Simulation summary

1. CsRb2ReO4 in I-4: MACE-MPA-0+D3(BJ) (machine-learned potential) cell volume per atom 22 Å³/atom
2. orthorhombic Hf$_3$NbC$_4$ in Cmmm, #65: SOGGA cell volume per atom 12 Å³/atom